Simulation summary

Crystal & Space group & System & Theory & Calculated E$_{g}$ [eV] & experiment \\
\hline
VYO$_{4}$ & I4$_{1}$/amd & biaxially strained by -4.5% in the (001) plane & TM & 2.98 & unstrained VYO4 (I41/amd): band gap 3.7 eV (host lattice of activated phosphor) \\